At the DFT (r2SCAN) level, monoclinic Ni3RhSi4 in #11 shows a formation energy from the elements of -0.56 eV atom⁻¹.

At the DFT (r2SCAN) level, interstitial He in HfZr5C6 in C2/m shows a binding energy E_b of one inserted He atom of -4.24 eV, a ΔV on adding one He atom of 5.2 Å³ and a Δμ_tot of the cell upon incorporation of a single He atom of 0.00 μ_B.

According to r2SCAN+rVV10, tetragonal Sc10Te19 in #86 has a magnetization M of 0.00 μ_B/atom.

At the DFT (r2SCAN) level, nitrogen in an interstitial position in monoclinic As2Ni3Sc in #12 shows a binding energy E_b of one inserted N atom of -0.74 eV, a ΔV on adding one N atom of 10.7 Å³ and a Δμ_tot of the cell upon incorporation of a single N atom of 0.00 μ_B.

At the DFT-PBEsol level, tetragonal ordered Hg0.25Cd0.75Se in #115 (remark: 63% if the elements aren't told apart) shows a Wulff area fraction of the main facet family of 38 %.

According to r2SCAN+rVV10, the (001) triclinic Ag2HgSSnTe3 surface in #1 (remark: may be polar) has a surface energy of 0.39 J m⁻².

According to hybrid DFT (HSE06), monoclinic Ca2Ge2Zn in #12 has a computed E_g of 0.00 eV.

According to DFT (r2SCAN), orthorhombic La3Mg4Si4 in #71 has a formation energy from the elements of -0.51 eV atom⁻¹.

At the DFT (r2SCAN) level, chlorine in an interstitial position in orthorhombic BCo in #62 shows a Δμ_tot of the cell upon incorporation of a single Cl atom of 0.14 μ_B.

According to DFT (r2SCAN), iron in an interstitial position in cubic Co24Pt5 in #217 (remark: with one Co atom pushed out of its site) has a ΔV on adding one Fe atom of 17.5 Å³.

At the DFT (r2SCAN) level, interstitial B in YZrN2 in R-3m (remark: with one N atom pushed out of its site) shows a binding energy E_b of one inserted B atom of -3.46 eV and a ΔV on adding one B atom of 16.1 Å³.

According to r2SCAN+rVV10, tetragonal BeCu2GeSe4 in #121 has a D_calc of 5.43 g/cc, an energy relative to the most stable decomposition products of 35 meV per atom and an atomization energy per atom of 3.80 eV atom⁻¹.

At the DFT (r2SCAN) level, trigonal MnN3Na3Sr in #162 shows a formation energy from the elements of -0.42 eV atom⁻¹.

At the G0W0 with spin-orbit coupling level, InSnS3 in P-31m shows a computed E_g of 1.20 eV.

According to r2SCAN+DMFT at 600 K, orthorhombic MgO5V2 in #63 (double counting: following, kelvin: 600) has a magnetic-ion character at the poorer band edge in DMFT, set to 0 if gapless or if a wide band determines the gap of 84 %.

According to DFT (r2SCAN), FePt3Sb8 in P2/m has a mean E_vac for a set of vacancies of 2.17 eV.

According to HSEsol, rhombohedral Bi15S48Sc16Ta in #146 (remark: the magnetic order is undecided) has a maximum on-site magnetic moment of 0.93 μ_B and a magnetization of 0.01 T.

According to r2SCAN+rVV10, rhombohedral Hf3O in #167 has a formation energy from the elements of -1.50 eV atom⁻¹.

At the r2SCAN+rVV10 level, SrZn2O3 in Immm shows a formation energy from the elements of -2.12 eV atom⁻¹.

According to DFT (r2SCAN), tetragonal AlBCu2S4 in #82 has a shear modulus of 50 GPa and a Young's modulus E of 129 GPa.

According to DFT (r2SCAN), orthorhombic Ba4BiFeO8 in #65 has a formation energy from the elements of -2.34 eV atom⁻¹.

At the DFT (r2SCAN) level, the (101) orthorhombic GeNbZr surface in #62 shows a work function of 3.80 eV.

At the hybrid DFT (HSE06) level, rhombohedral ordered Mg0.5Hg0.5O in #166 shows a computed E_g of 3.19 eV.

At the G0W0 from r2SCAN (with r2SCAN's spin-orbit coupling added) level, rhombohedral ordered CdSe0.8S0.2 in #160 shows a computed smallest direct gap from G0W0 with spin-orbit coupling of 1.61 eV and a smallest vertical gap minus band gap by single-shot GW including spin-orbit effects of 0.00 eV.

According to r2SCAN+rVV10, trigonal Mo32S63Se in #156 has a magnetization M of 0.00 μ_B/atom.

At the r2SCAN+rVV10 level, a neutral indium monovacancy in tetragonal In4SbSe3 in #139 (In-rich limit) shows an energy of formation of 0.29 eV.

According to DFT (r2SCAN), orthorhombic ordered Sr0.5Ca0.5Sn in #51 has a formation energy from the elements of -0.76 eV atom⁻¹.

At the DFT (r2SCAN) level, rhombohedral Al2O6Sr3 in #155 shows a magnetization M of 0.00 μ_B/atom.

According to the study of doping limits (r2SCAN, against HSE06's band edges), Mg3BiSb in P3m1 has an n-type pinning energy below the CBM of -0.38 eV.

At the hybrid DFT (HSE06) level, SrSm2O4 in Fd-3m (remark: 4f moments left out) shows a magnetization M of 0.00 μ_B/atom.

According to DFT (r2SCAN), the (100) cubic Mn2S4Zn surface in #227 (slab: large) has a r2SCAN-calculated hydrogen adsorption energy ΔE_H of -0.32 eV, a r2SCAN-calculated chlorine adsorption energy ΔE_Cl of 0.05 eV and a r2SCAN-calculated ΔΔE_ads(H − Cl) of -0.37 eV.

According to DFT (r2SCAN), brannerite-type O6V2Zn has a D_calc of 4.38 g/cc, an energy relative to the most stable decomposition products of 0 meV per atom and an atomization energy per atom of 5.40 eV atom⁻¹. As measured, O6V2Zn (C2) has a density of 4350 kg/m³.